Simulation summary

(0001)-cut slab of B4 (wurtzite, P63mc) ZnO with 6 cationic layers and vacuum on both sides, (2×2) cell, F⁻(ads) on the + face, H⁺(ads) on the − face, 2 of each per 36 Å²
functional: PBEsol on r2SCAN+rVV10 geometries
remark: not checked against measurements; sensitive to the arrangement of H
electron potential energy in vacuum outside the positive polar surface minus that outside the negative one: 2.14 eV

CF3 over Ru(0001) partly covered by a (2×2) O adlayer of one-quarter monolayer in hcp threefold hollows, coverage 0.99 × 10¹⁴ cm⁻², molecular state
functional: rev-vdW-DF2
remark: not checked against measurements
E_ads (negative for stable adsorption): -2.20 eV

tetragonal (P42/nmc) HfO2 with Ba on 6.25% of the cation sites and compensating vacancies on 3.12% of the O sites, stress-free, one quasi-random Hf30Ba2O62 cell
functional: r2SCAN+rVV10
remark: not checked against measurements; the tetragonal cell is distorted, and is tetragonal only on average
Hill-averaged bulk modulus: 211 GPa
Hill shear modulus, G_H: 85 GPa

NH2/NH-terminated β-Si3N4(0001) with 6.0 NH2 nm⁻² and 6.0 NH nm⁻², F atom (no bond to the surface; accepting 3 H bonds from N) of reacted ClF3 (split into ClF2 (with no bond to the surface) and F (on N)), coverage = 0.67/nm2
functional: HSE06 ΔSCF on r2SCAN+rVV10 geometries
remark: its lab check passed, but had no case like this; other products may be lower
F 1s core-electron binding energy (CEBE) from the adsorbate-free substrate's vacuum level on a scale anchored to one measured line: 687.35 eV

reaction Ni(Me-amd)2(g) + 2 Al(C2H5)3(g) → Ni(s) + 2 Al(Me-amd)(C2H5)2(g) + C2H4(g) + C2H6(g), Me-amd: N,N'-dimethylacetamidinate
functional: CCSD(T) with measured sublimation enthalpies
ΔH_298K for the reaction: -3.74 eV

amorphous Al2O3 with 7.2 F per nm², O atom (bonded to C) of intact adsorbed CoCp(CO)2, coverage 0.90 per nm²
functional: PBEsol ΔSCF on r2SCAN+rVV10 geometries
remark: not checked against measurements; one small patch, and a learned potential made the glass; the surface is metastable, as it has a lower form; a bond of the surface opens
core-level O 1s binding-energy shift (relative to O bonded to C in gaseous CoCp(CO)2): 0.59 eV

aqueous half-reaction [SnCl4(OH)2]²⁻ + 2 H⁺ + 2 e⁻ ⇌ [SnCl4]²⁻ + 2 H2O
functional: ωB97M-V/SMD//B3LYP-D4 with 12 explicit outer waters
remark: the method's mean absolute error on like measurements is 0.19 V; a species may have a lower form
standard electrode potential vs SHE: 0.25 V

clean copper (111) surface, reaction HfCp(NMe2)3 → C11H22HfN3* + H* (by C-H scission; HfCp(NMe2)3 = (cyclopentadienyl)tris(dimethylamido)hafnium) at a full inhibitor layer of trichloro(propyl)silane (bound by Si(nPr)Cl3 → SiC3H7Cl2* + Cl*; 2.0 per nm²), less one molecule per cell,, lateral cell area 1.48 nm², under 10 Pa of gas
functional: transition-state theory on rev-vdW-DF2//r2SCAN+rVV10
remark: not checked against measurements; an unconfirmed saddle; the inhibitors move aside, over an unknown barrier; with estimated vibrations
Arrhenius activation energy of the surface reaction starting from the adsorbed state at 250 °C: 0.55 eV
log k (base 10, k in s⁻¹) for the surface reaction from the adsorbed state at 250 °C: 7.4
log10 of the reverse rate constant in s⁻¹ at 250 °C: 11.3
log10 of the reaction probability per impingement at T = 250 °C: -0.4

(Ga, Ta)-codoped t-Hf0.5Zr0.5O2 (P42/nmc) with dopants on 12.5% and 12.5% of cation sites, respectively, σ = 0, single SQS configuration, Hf12Zr12Ga4Ta4O64
functional: r2SCAN+rVV10
remark: this method missed its lab check
relative energy (polar Pca2_1 phase = 0): -8.9 meV per formula unit

one Cu atom on a substrate-free 1H-MoTe2 single layer with an isolated Te vacancy in the upper atomic plane of Te
functional: RPBE on r2SCAN+rVV10 geometries
remark: the same calculation in r2SCAN+rVV10 missed its lab check; the highest hop lies on one face, not in the crossing
E_TS (through-sheet penetration, free atom = 0): -0.70 eV
energy at the through-sheet saddle point with respect to an adatom on the defect-free sheet: 0.06 eV

amorphous 4:1:1 indium-gallium-zinc oxide, O atom (bonded to 3 In and 1 Ga; to 2 In and 1 Ga without the defect; 3.67 Å from the defect) at an O vacancy (charge +2; the missing O was bonded to 2 In and 1 Ga; nearest metals In at 2.1 Å, In at 2.2 Å, Ga at 2.2 Å, In at 3.2 Å and In at 3.9 Å)
functional: LAK on r2SCAN geometries
remark: such values missed their lab check; a learned potential made the glass
¹⁷O quadrupolar coupling constant C_Q: -2.58 MHz

Hf3P2 (#62), r2SCAN-relaxed structure, b < c < a
functional: HSE06 + Boltzmann transport with a constant mean free path
remark: the same calculation in r2SCAN missed its lab check
ordinary Hall coefficient R_0 at 295 K in a weak field parallel to a (negative for electron-like carriers): -7.84 ×10⁻¹⁰ m³/C
ordinary Hall coefficient for B ∥ b and ω_cτ ≪ 1 at 295 K (R_H < 0 for electrons): -24.4 ×10⁻¹⁰ m³/C
ordinary part of the weak-field Hall coefficient at 295 K for H//c (R_H < 0 if electron-like): -7.08 ×10⁻¹⁰ m³/C
ordinary R_H at 295 K (low-field limit, directional average, negative if electron-like): -13.1 ×10⁻¹⁰ m³/C